Relaxed structures from a DFT study of S on N's site at the threading edge (a-type) dislocation in AlN (P63mc)

They can include metastable forms and reference structures, such as a clean host or a free molecule. Learned potentials proposed many of the starting structures, and made any amorphous part.

The defect in the dipole's cell (Al340N339S, charge +1), relaxed in r2SCAN:
680
Lattice="26.4386 0 -0.0002 1.6211 26.9622 -0.0001 0 0 9.9566" pbc="T T T"
Al 18.074 19.425 0.006
Al 16.83 22.192 0
Al 22.242 15.833 0.128
Al 23.713 19.101 0.055
Al 21.013 19.405 0.134
Al 19.813 22.184 0.071
N 9.003 9.067 1.817
N 20.002 21.996 1.839
N 22.146 0.147 1.899
N 18.875 0.213 1.899
N 25.444 0.232 1.898
N 2.334 0.402 1.895
N 15.544 0.41 1.896
N 5.657 0.583 1.896
N 12.231 0.596 1.897
N 8.948 0.674 1.898
N 20.54 2.825 1.893
N 23.774 2.817 1.893
N 0.606 2.91 1.894
N 17.288 2.924 1.895
N 3.921 3.08 1.895
N 13.98 3.113 1.896
N 7.28 3.298 1.898
N 10.628 3.322 1.899
N 18.989 5.528 1.891
N 22.17 5.471 1.889
N 25.358 5.498 1.89
N 2.143 5.617 1.894
N 15.778 5.666 1.897
N 5.432 5.837 1.901
N 12.491 5.899 1.904
N 8.984 6.254 1.929
N 20.66 8.184 1.883
N 23.726 8.159 1.882
N 26.784 8.24 1.881
N 17.621 8.307 1.883
N 3.349 8.431 1.877
N 14.644 8.512 1.879
N 6.234 8.721 1.854
N 11.781 8.794 1.852
N 22.21 10.858 1.877
N 25.202 10.892 1.874
N 19.231 10.968 1.879
N 1.709 11.084 1.875
N 16.306 11.195 1.88
N 4.614 11.344 1.87
N 13.401 11.421 1.87
N 7.504 11.613 1.855
N 10.499 11.64 1.854
N 23.708 13.532 1.86
N 20.75 13.6 1.867
N 26.622 13.732 1.873
N 17.863 13.89 1.884
N 3.086 13.995 1.875
N 14.937 14.089 1.878
N 6.009 14.224 1.868
N 9.003 14.315 1.866
N 12.002 14.266 1.869
N 22.252 16.144 1.919
N 25.122 16.35 1.856
N 19.42 16.576 1.88
N 1.56 16.652 1.878
N 16.475 16.769 1.884
N 4.496 16.864 1.875
N 13.518 16.92 1.878
N 7.491 16.98 1.874
N 10.513 16.997 1.874
N 23.631 18.958 1.883
N 26.391 19.295 1.867
N 18.093 19.429 1.884
N 2.892 19.496 1.879
N 5.918 19.624 1.88
N 15.099 19.571 1.884
N 8.985 19.68 1.88
N 12.055 19.661 1.882
N 24.027 21.773 1.899
N 27.362 22.024 1.897
N 4.163 22.198 1.891
N 16.86 22.164 1.896
N 7.362 22.306 1.888
N 10.535 22.338 1.888
N 13.697 22.289 1.89
N 22.106 24.423 1.91
N 25.467 24.501 1.905
N 2.379 24.697 1.897
N 18.717 24.687 1.9
N 5.68 24.867 1.894
N 15.42 24.861 1.896
N 8.938 24.969 1.893
N 12.172 24.968 1.894
N 21.076 19.248 1.973
Al 18.899 2.027 2.473
Al 22.153 1.962 2.473
Al 25.426 2.035 2.474
Al 2.296 2.195 2.474
Al 15.595 2.209 2.474
Al 5.631 2.384 2.474
Al 12.27 2.404 2.474
Al 8.956 2.489 2.474
Al 20.567 4.625 2.475
Al 23.768 4.615 2.475
Al 0.555 4.703 2.476
Al 17.354 4.725 2.476
Al 3.826 4.867 2.479
Al 14.089 4.905 2.478
Al 7.171 5.084 2.502
Al 10.727 5.12 2.493
Al 19.1 7.323 2.48
Al 22.186 7.263 2.479
Al 25.282 7.29 2.479
Al 1.917 7.406 2.481
Al 16.052 7.46 2.482
Al 4.921 7.603 2.482
Al 13.077 7.662 2.482
Al 7.764 7.913 2.484
Al 10.276 7.964 2.492
Al 23.717 9.941 2.48
Al 20.69 9.969 2.481
Al 26.732 10.027 2.479
Al 17.699 10.101 2.481
Al 3.248 10.227 2.476
Al 14.77 10.313 2.476
Al 6.15 10.5 2.47
Al 11.875 10.564 2.472
Al 9.009 10.765 2.469
Al 22.213 12.627 2.482
Al 19.228 12.748 2.484
Al 25.22 12.662 2.479
Al 1.714 12.873 2.475
Al 16.329 12.998 2.477
Al 4.619 13.132 2.473
Al 13.414 13.206 2.475
Al 7.528 13.364 2.474
Al 10.491 13.388 2.475
Al 23.766 15.272 2.497
Al 20.7 15.355 2.5
Al 26.65 15.511 2.475
Al 17.873 15.695 2.48
Al 3.097 15.787 2.476
Al 14.946 15.88 2.479
Al 6.025 15.997 2.476
Al 11.994 16.038 2.477
Al 9.006 16.083 2.475
Al 22.258 17.889 2.474
Al 25.119 18.106 2.468
Al 1.494 18.446 2.481
Al 19.496 18.389 2.483
Al 4.444 18.647 2.477
Al 16.548 18.561 2.485
Al 13.549 18.704 2.477
Al 7.467 18.759 2.475
Al 10.514 18.777 2.475
Al 22.675 20.49 2.472
Al 25.836 21.028 2.463
Al 18.416 21.203 2.457
Al 2.612 21.266 2.47
Al 5.797 21.404 2.471
Al 12.1 21.447 2.473
Al 15.238 21.356 2.473
Al 8.957 21.464 2.473
Al 23.822 23.593 2.473
Al 20.347 23.711 2.458
Al 27.203 23.809 2.472
Al 4.074 23.983 2.472
Al 17.017 23.955 2.469
Al 7.332 24.095 2.472
Al 10.551 24.129 2.473
Al 13.766 24.081 2.472
Al 22.12 26.271 2.471
Al 25.433 26.319 2.472
Al 2.329 26.49 2.473
Al 18.787 26.479 2.471
Al 5.652 26.661 2.472
Al 15.469 26.66 2.472
Al 8.939 26.769 2.472
Al 12.193 26.77 2.472
N 7.731 7.832 4.339
N 10.305 7.862 4.341
N 9.012 10.735 4.326
N 7.539 13.344 4.35
N 23.764 15.257 4.349
N 25.105 18.086 4.328
N 18.898 2.046 4.384
N 22.153 1.979 4.385
N 25.427 2.059 4.383
N 2.297 2.224 4.384
N 15.595 2.234 4.384
N 5.637 2.412 4.388
N 12.269 2.427 4.389
N 8.958 2.511 4.389
N 20.568 4.638 4.379
N 23.767 4.63 4.378
N 0.552 4.722 4.379
N 17.359 4.738 4.381
N 3.822 4.89 4.383
N 14.097 4.924 4.385
N 7.195 5.122 4.391
N 10.721 5.145 4.392
N 19.107 7.322 4.371
N 22.186 7.267 4.371
N 25.277 7.294 4.37
N 1.905 7.402 4.367
N 16.069 7.449 4.369
N 4.892 7.581 4.36
N 13.112 7.633 4.361
N 23.717 9.941 4.366
N 20.688 9.965 4.368
N 26.737 10.018 4.364
N 17.694 10.087 4.368
N 3.255 10.209 4.363
N 14.768 10.292 4.366
N 6.156 10.473 4.352
N 11.874 10.533 4.352
N 22.21 12.627 4.365
N 19.215 12.733 4.368
N 25.228 12.652 4.361
N 1.728 12.856 4.363
N 16.32 12.977 4.369
N 4.634 13.111 4.361
N 13.404 13.185 4.362
N 10.487 13.369 4.35
N 20.69 15.335 4.358
N 26.656 15.495 4.361
N 17.871 15.675 4.376
N 3.106 15.768 4.364
N 14.942 15.863 4.37
N 6.033 15.983 4.361
N 11.99 16.025 4.363
N 9.008 16.072 4.36
N 22.25 17.845 4.362
N 1.48 18.427 4.369
N 19.503 18.361 4.363
N 16.56 18.549 4.38
N 4.438 18.639 4.369
N 13.554 18.697 4.372
N 7.464 18.756 4.369
N 10.515 18.773 4.369
N 22.624 20.547 4.37
N 25.79 21.026 4.398
N 18.412 21.197 4.378
N 2.591 21.272 4.387
N 5.788 21.413 4.38
N 15.249 21.357 4.381
N 8.956 21.471 4.377
N 12.105 21.452 4.378
N 23.814 23.603 4.401
N 20.346 23.763 4.379
N 27.194 23.826 4.39
N 4.07 24.004 4.385
N 17.024 23.969 4.388
N 7.332 24.113 4.382
N 10.554 24.143 4.381
N 13.771 24.094 4.384
N 22.119 26.285 4.392
N 25.433 26.34 4.389
N 2.329 26.518 4.386
N 18.786 26.51 4.384
N 5.654 26.688 4.385
N 15.47 26.682 4.386
N 8.942 26.79 4.385
N 12.195 26.789 4.385
Al 5.424 5.846 4.939
Al 12.506 5.905 4.936
Al 8.993 6.311 4.859
Al 9.007 9.007 4.939
Al 22.248 16.098 4.897
Al 23.616 18.961 4.882
Al 21.091 19.202 4.885
Al 18.872 0.246 4.962
Al 22.149 0.177 4.961
Al 25.451 0.265 4.962
Al 2.339 0.435 4.962
Al 15.537 0.445 4.962
Al 5.661 0.61 4.961
Al 12.228 0.621 4.96
Al 8.948 0.695 4.959
Al 20.541 2.847 4.961
Al 23.777 2.84 4.961
Al 0.609 2.937 4.96
Al 17.287 2.95 4.959
Al 3.923 3.109 4.958
Al 13.979 3.14 4.958
Al 7.282 3.328 4.952
Al 10.628 3.346 4.952
Al 18.993 5.538 4.96
Al 22.171 5.482 4.961
Al 25.356 5.511 4.96
Al 2.136 5.631 4.955
Al 15.788 5.676 4.954
Al 20.66 8.18 4.965
Al 23.726 8.157 4.965
Al 26.785 8.235 4.964
Al 17.622 8.297 4.965
Al 3.346 8.417 4.963
Al 14.649 8.492 4.963
Al 6.239 8.688 4.953
Al 11.776 8.753 4.954
Al 22.208 10.847 4.969
Al 19.22 10.949 4.969
Al 25.212 10.878 4.967
Al 1.724 11.065 4.965
Al 16.293 11.171 4.965
Al 4.631 11.319 4.96
Al 13.389 11.395 4.962
Al 7.52 11.583 4.958
Al 10.49 11.61 4.959
Al 23.72 13.51 4.979
Al 20.732 13.575 4.981
Al 26.644 13.711 4.966
Al 17.841 13.861 4.968
Al 3.109 13.97 4.963
Al 14.92 14.064 4.966
Al 6.028 14.202 4.962
Al 11.989 14.244 4.964
Al 9.006 14.298 4.961
Al 25.136 16.334 4.977
Al 19.402 16.547 4.983
Al 1.577 16.626 4.965
Al 16.464 16.745 4.972
Al 4.509 16.845 4.967
Al 13.508 16.903 4.969
Al 7.496 16.968 4.965
Al 10.509 16.986 4.965
Al 26.365 19.263 4.981
Al 18.112 19.404 4.988
Al 2.881 19.483 4.972
Al 5.914 19.62 4.968
Al 15.101 19.56 4.974
Al 8.983 19.678 4.967
Al 12.054 19.657 4.968
Al 24.017 21.788 4.974
Al 27.355 22.037 4.969
Al 4.161 22.213 4.968
Al 16.848 22.18 4.973
Al 7.361 22.319 4.966
Al 10.535 22.347 4.965
Al 13.696 22.297 4.968
Al 22.11 24.462 4.967
Al 25.475 24.536 4.966
Al 2.383 24.727 4.966
Al 18.697 24.738 4.969
Al 5.684 24.892 4.964
Al 15.414 24.886 4.966
Al 8.94 24.988 4.963
Al 12.17 24.986 4.963
Al 19.861 22.133 5.094
N 22.252 16.11 6.745
N 23.652 18.982 6.742
N 6.234 8.721 6.833
N 11.781 8.794 6.83
N 9.003 9.067 6.796
N 4.614 11.343 6.848
N 13.401 11.422 6.848
N 7.504 11.613 6.833
N 10.499 11.64 6.832
N 23.71 13.53 6.85
N 6.01 14.224 6.846
N 9.003 14.315 6.844
N 12.002 14.266 6.847
N 21.06 19.279 6.764
N 22.146 0.149 6.877
N 18.874 0.215 6.878
N 25.444 0.232 6.876
N 2.334 0.401 6.874
N 15.542 0.414 6.873
N 5.657 0.583 6.874
N 12.231 0.597 6.875
N 8.947 0.674 6.876
N 20.541 2.826 6.871
N 23.774 2.817 6.872
N 0.606 2.91 6.872
N 17.288 2.925 6.874
N 3.921 3.08 6.873
N 13.979 3.115 6.874
N 7.28 3.298 6.876
N 10.628 3.323 6.877
N 18.989 5.528 6.869
N 22.17 5.471 6.867
N 25.358 5.498 6.868
N 2.143 5.617 6.872
N 15.778 5.667 6.874
N 5.432 5.837 6.88
N 12.49 5.899 6.882
N 8.984 6.254 6.907
N 20.66 8.184 6.861
N 23.726 8.159 6.86
N 26.784 8.239 6.858
N 17.62 8.307 6.861
N 3.349 8.431 6.856
N 14.644 8.512 6.857
N 22.21 10.857 6.854
N 25.202 10.891 6.851
N 19.231 10.967 6.855
N 1.709 11.085 6.854
N 16.306 11.197 6.859
N 20.748 13.599 6.856
N 26.623 13.736 6.851
N 17.863 13.895 6.864
N 3.087 13.995 6.852
N 14.937 14.089 6.855
N 25.113 16.36 6.857
N 1.558 16.649 6.854
N 19.436 16.596 6.89
N 16.481 16.768 6.861
N 4.495 16.863 6.854
N 13.52 16.92 6.856
N 7.491 16.98 6.852
N 10.513 16.997 6.853
N 26.385 19.293 6.863
N 18.101 19.431 6.868
N 2.89 19.495 6.857
N 5.917 19.623 6.858
N 15.102 19.571 6.863
N 8.985 19.68 6.858
N 12.056 19.661 6.86
N 24.013 21.769 6.894
N 19.997 22.017 6.874
N 27.357 22.022 6.877
N 4.162 22.197 6.87
N 16.856 22.168 6.869
N 7.361 22.306 6.867
N 10.535 22.338 6.866
N 13.696 22.289 6.868
N 22.103 24.43 6.888
N 25.466 24.501 6.883
N 2.378 24.696 6.875
N 18.712 24.697 6.874
N 5.68 24.867 6.872
N 15.419 24.863 6.874
N 8.938 24.969 6.871
N 12.171 24.968 6.872
Al 22.239 17.89 6.983
Al 6.15 10.499 7.449
Al 9.009 10.765 7.447
Al 23.728 15.283 7.448
Al 22.646 20.456 7.405
Al 25.823 21.028 7.435
Al 18.406 21.212 7.435
Al 2.608 21.264 7.447
Al 5.796 21.404 7.449
Al 15.237 21.357 7.449
Al 23.815 23.595 7.442
Al 20.338 23.735 7.44
Al 27.201 23.808 7.449
Al 4.073 23.983 7.45
Al 17.016 23.958 7.443
Al 22.121 26.275 7.448
Al 25.433 26.319 7.449
Al 18.783 26.486 7.446
Al 15.468 26.662 7.449
Al 18.899 2.029 7.451
Al 22.153 1.964 7.451
Al 25.426 2.035 7.452
Al 2.296 2.195 7.452
Al 15.594 2.211 7.452
Al 5.631 2.384 7.453
Al 12.27 2.405 7.452
Al 8.956 2.489 7.452
Al 20.567 4.626 7.453
Al 23.768 4.616 7.453
Al 0.555 4.703 7.454
Al 17.354 4.725 7.454
Al 3.826 4.867 7.457
Al 14.089 4.906 7.456
Al 7.171 5.084 7.48
Al 10.726 5.12 7.471
Al 19.1 7.323 7.458
Al 22.186 7.263 7.456
Al 25.282 7.29 7.457
Al 1.918 7.406 7.459
Al 16.052 7.46 7.459
Al 4.921 7.603 7.46
Al 13.077 7.662 7.46
Al 7.765 7.913 7.463
Al 10.276 7.964 7.471
Al 23.717 9.942 7.456
Al 20.689 9.969 7.457
Al 26.732 10.027 7.456
Al 17.699 10.101 7.458
Al 3.249 10.227 7.454
Al 14.77 10.314 7.455
Al 11.875 10.564 7.45
Al 22.212 12.625 7.456
Al 19.225 12.748 7.456
Al 25.222 12.661 7.452
Al 1.714 12.875 7.453
Al 16.33 13.001 7.456
Al 4.619 13.131 7.451
Al 13.414 13.207 7.453
Al 7.529 13.364 7.452
Al 10.491 13.388 7.453
Al 20.739 15.363 7.457
Al 26.643 15.515 7.456
Al 17.884 15.702 7.463
Al 3.095 15.786 7.453
Al 14.951 15.88 7.456
Al 6.025 15.997 7.454
Al 11.996 16.038 7.455
Al 9.006 16.083 7.454
Al 25.082 18.129 7.454
Al 1.49 18.441 7.452
Al 19.542 18.44 7.468
Al 4.443 18.647 7.454
Al 16.556 18.561 7.457
Al 13.551 18.704 7.455
Al 7.466 18.759 7.453
Al 10.514 18.777 7.453
Al 12.099 21.447 7.451
Al 8.956 21.464 7.451
Al 7.331 24.095 7.45
Al 10.551 24.129 7.451
Al 13.765 24.081 7.45
Al 2.329 26.49 7.451
Al 5.652 26.661 7.45
Al 8.938 26.769 7.45
Al 12.193 26.77 7.45
S 22.198 17.773 9.207
N 19.105 7.32 9.349
N 22.186 7.266 9.349
N 25.278 7.292 9.348
N 1.907 7.4 9.345
N 16.067 7.447 9.347
N 4.893 7.581 9.339
N 13.112 7.634 9.34
N 7.731 7.832 9.318
N 10.305 7.862 9.319
N 23.719 9.935 9.344
N 20.685 9.959 9.346
N 26.742 10.011 9.342
N 17.688 10.079 9.345
N 3.256 10.209 9.341
N 14.767 10.292 9.344
N 6.157 10.473 9.331
N 11.873 10.533 9.33
N 9.012 10.735 9.304
N 22.209 12.608 9.343
N 25.248 12.631 9.334
N 19.191 12.708 9.339
N 1.731 12.858 9.341
N 16.317 12.981 9.348
N 4.636 13.11 9.339
N 13.403 13.185 9.341
N 7.539 13.344 9.328
N 10.486 13.369 9.328
N 23.76 15.215 9.331
N 20.687 15.283 9.345
N 26.649 15.501 9.339
N 3.106 15.766 9.343
N 14.944 15.863 9.348
N 6.033 15.982 9.339
N 11.99 16.024 9.341
N 9.008 16.072 9.338
N 25.095 18.122 9.33
N 1.496 18.42 9.341
N 4.442 18.638 9.347
N 13.549 18.696 9.35
N 7.465 18.756 9.347
N 10.513 18.773 9.347
N 18.898 2.05 9.363
N 22.154 1.982 9.363
N 25.428 2.061 9.361
N 2.298 2.224 9.362
N 15.593 2.238 9.362
N 5.637 2.412 9.366
N 12.268 2.428 9.367
N 8.957 2.511 9.367
N 20.568 4.638 9.357
N 23.768 4.63 9.357
N 0.552 4.722 9.357
N 17.358 4.739 9.359
N 3.823 4.89 9.362
N 14.095 4.925 9.363
N 7.195 5.122 9.369
N 10.72 5.146 9.37
N 17.88 15.687 9.354
N 19.518 18.446 9.377
N 16.548 18.548 9.353
N 22.612 20.568 9.377
N 25.775 21.026 9.38
N 18.379 21.213 9.352
N 2.587 21.27 9.365
N 5.788 21.412 9.358
N 15.242 21.359 9.36
N 8.955 21.472 9.355
N 12.103 21.452 9.356
N 23.812 23.632 9.373
N 20.335 23.808 9.357
N 27.192 23.828 9.367
N 4.069 24.004 9.363
N 17.021 23.978 9.366
N 7.331 24.113 9.36
N 10.554 24.144 9.36
N 13.77 24.095 9.362
N 22.119 26.296 9.371
N 25.435 26.347 9.366
N 2.329 26.518 9.364
N 18.781 26.524 9.361
N 5.654 26.688 9.364
N 15.468 26.686 9.364
N 8.941 26.791 9.363
N 12.194 26.79 9.363
Al 8.993 6.311 9.838
Al 22.15 0.181 9.94
Al 18.871 0.252 9.939
Al 25.452 0.268 9.94
Al 2.34 0.435 9.94
Al 15.534 0.451 9.941
Al 5.661 0.61 9.939
Al 12.226 0.623 9.939
Al 8.947 0.696 9.938
Al 20.541 2.848 9.939
Al 23.778 2.841 9.939
Al 0.61 2.938 9.938
Al 17.286 2.951 9.938
Al 3.924 3.109 9.936
Al 13.977 3.141 9.936
Al 7.282 3.329 9.93
Al 10.627 3.347 9.93
Al 18.992 5.537 9.938
Al 22.172 5.481 9.939
Al 25.357 5.51 9.938
Al 2.137 5.63 9.934
Al 15.787 5.675 9.932
Al 5.424 5.846 9.917
Al 12.505 5.906 9.914
Al 20.659 8.175 9.944
Al 23.727 8.153 9.943
Al 26.787 8.23 9.942
Al 17.619 8.292 9.943
Al 3.347 8.417 9.941
Al 14.649 8.492 9.941
Al 6.239 8.688 9.931
Al 11.776 8.754 9.932
Al 9.007 9.007 9.917
Al 22.208 10.832 9.95
Al 19.211 10.933 9.948
Al 25.219 10.864 9.947
Al 1.726 11.065 9.942
Al 16.293 11.172 9.942
Al 4.632 11.319 9.939
Al 13.388 11.395 9.941
Al 7.52 11.583 9.936
Al 10.49 11.61 9.937
Al 20.706 13.519 9.948
Al 23.741 13.461 9.945
Al 26.646 13.713 9.943
Al 17.84 13.865 9.944
Al 3.111 13.969 9.942
Al 14.918 14.065 9.945
Al 6.029 14.201 9.941
Al 11.988 14.244 9.942
Al 9.006 14.298 9.939
Al 25.122 16.34 9.94
Al 1.576 16.623 9.945
Al 19.419 16.563 9.943
Al 4.509 16.845 9.944
Al 13.507 16.903 9.946
Al 7.496 16.968 9.943
Al 10.509 16.986 9.943
Al 26.402 19.267 9.944
Al 5.916 19.62 9.947
Al 8.983 19.678 9.945
Al 12.051 19.657 9.947
Al 24.015 21.84 9.939
Al 27.354 22.042 9.949
Al 4.16 22.213 9.946
Al 7.36 22.319 9.944
Al 10.533 22.348 9.944
Al 13.691 22.299 9.946
Al 22.106 24.478 9.947
Al 25.478 24.548 9.944
Al 2.383 24.728 9.944
Al 5.683 24.892 9.943
Al 15.41 24.891 9.944
Al 8.939 24.988 9.941
Al 12.169 24.987 9.942
Al 16.465 16.747 9.951
Al 2.889 19.482 9.951
Al 15.092 19.561 9.951
Al 18.689 24.759 9.951
